First-principles data

compound, space group, theory, result, lab value
Ba3(PO4)2 (barium phosphate), P21/c, r2SCAN, energy above the hull (EAH) 120 meV atom⁻¹; E_coh 5.77 eV per atom; D_calc 3.82 g/cm3, Ba3(PO4)2 (R-3m): density = 5.25 g/cm³
Zn2Ca2LiP3, P63/mmc, r2SCAN, occupation n_3d per Zn atom 10; normalized first moment of the occupied Zn 3d projected density of states about the VBM -7.33 eV; occupation n_3p per P atom 4.9; normalized first moment of the occupied P 3p projected density of states about the VBM -2.34 eV, -
Mn3Y2Sb3O14, C2/m, r²SCAN+U shifted to the HSE06 gap, direct absorption onset at α = 1 μm⁻¹ 3.33 eV; calculated optical absorption onset relative to E_g 0.52 eV; direct absorption onset at α = 10 μm⁻¹ 5.22 eV; direct-transition absorption coefficient α(589 nm) 0.00 per μm; theoretical maximum power conversion efficiency of a 0.5 μm thick solar cell from direct absorption 2.1 %, -
Y4CO, P2/m, r²SCAN+rVV10, avg. Bader vol. (Y) 22.7 Å3; avg. Bader vol. (C) 20.6 Å3; avg. Bader vol. (O) 14.1 Å3, -
CdMgSrBr6, P-31c, r²SCAN+rVV10, mean Bader charge on strontium atoms 1.61 e; mean Bader charge on magnesium atoms 1.72 e; mean Bader charge on cadmium atoms 1.11 e; mean Bader charge on bromine atoms -0.74 e, -
MnPd3Ag, P21/m, r2SCAN, first-neighbor distance r(Mn–Pd) 2.71 Å; smallest palladium–palladium separation d_min 2.77 Å; first-neighbor distance r(Pd–Ag) 2.78 Å, -
Zn6Sm2Ge3, P-62m, r2SCAN, elastic stiffness C11 170 GPa; elastic stiffness C12 51.3 GPa; elastic stiffness C13 47.4 GPa; elastic stiffness C33 161 GPa; elastic stiffness C44 57.6 GPa, -
PaCs2Br6, Fm-3m, r²SCAN+rVV10, CBM effective mass 7.60 m_0, -
Au4Pd3Ta, C2/m, r2SCAN, avg. Bader vol. (Ta) 13.2 Å3; avg. Bader vol. (Pd) 15.6 Å3; avg. Bader vol. (Au) 17.6 Å3, -
ZnSiAsP, Cc, GW (G0W0 from r²SCAN), "calculated smallest direct band-gap energy E_g,dir 1.97 eV; VBM quasiparticle weight Z 0.78; QP weight at the CBM 0.80; calculated band gap with SOC 1.95 eV; calculated lowest direct energy gap with spin–orbit effects 1.95 eV", -
AgRbB2Br8, R-3, r²SCAN+rVV10, formation energy from the elements -0.79 eV per atom, -
Ag4Sc2YSi4, Immm, r2SCAN, "ε″ (interband, 3 eV) 16; ε″ (interband, 5 eV) 7.9", -
Pt4Pd2La2P, I4/mmm, r2SCAN, reflectance at 450 nm 47 %; reflectance at 550 nm 44 %; reflectance at 633 nm 49 %; reflectance at 650 nm 51 %, -
SrZnTeO5, C2/c, r2SCAN, calculated a_V (lowest direct gap) -6.65 eV; bulk modulus under hydrostatic loading 79.7 GPa, -
La4BiSbTe2, P2/m, r²SCAN+rVV10, shear modulus of elasticity 30.9 GPa; Young's modulus 78.6 GPa; Poisson coefficient 0.27; D_calc 6.83 g/cm3; bulk modulus under hydrostatic loading 57.6 GPa; universal elastic anisotropy index 2.4, -
Co6MgGe6, P6/mmm, r2SCAN, ε′(633 nm) 3.7; imaginary relative permittivity (2nk) at 633 nm 14, -
KMnCO3F, P-6c2, r²SCAN+U, magnitude of the O quadrupole coupling constant 7.40 MHz; highest ν_NQR(O) 2.06 MHz; V_zz(F) 6.44 ×10²¹ V/m²; electric field gradient asymmetry η at the fluorine nucleus 0.00, -
Mo4Nb5Ti2, C2/m, r2SCAN, elastic stiffness C46 20.5 GPa, -
Bi3Pt2, R-3c, r²SCAN+rVV10, "ε″ (interband, 0.5 eV) 93; ε″ (interband, 0.75 eV) 73; ε″ (interband, 1 eV) 56; ε″ (interband, 1.25 eV) 42; ε″ (interband, 1.5 eV) 38; ε″ (interband, 2 eV) 23", -
TaMoN, P4/nmm, r2SCAN, V_zz(Ta) 4.03 ×10²¹ V/m²; electric field gradient asymmetry η at the tantalum nucleus 0.00; magnitude of the Ta quadrupole coupling constant 309 MHz; highest ν_NQR(Ta) 66.2 MHz; V_zz(Mo) 5.26 ×10²¹ V/m²; electric field gradient asymmetry η at the molybdenum nucleus 0.00, -
SnHf3C, Cmcm, r2SCAN, avg. Im ε_inter for λ from 800 to 2500 nm 23, -
Ru2Ba6ON6, R-3, r2SCAN, bulk/shear modulus ratio 2.02; longitudinal elastic wave velocity (v_l) 4.07 km/s; shear wave velocity 2.22 km/s; mean sound velocity v_m 2.48 km/s; Debye temperature 265 K; minimum lattice thermal conductivity 0.61 W/mK, -
Sn2InAg, R3m, r2SCAN, V/N 26.1 Å³ per atom, -
Ir5La8Ba, C2/m, r2SCAN, occupation n_5d per Ir atom 8.0; barycentre of the filled part of the Ir 5d band referenced to the Fermi energy -2.60 eV, -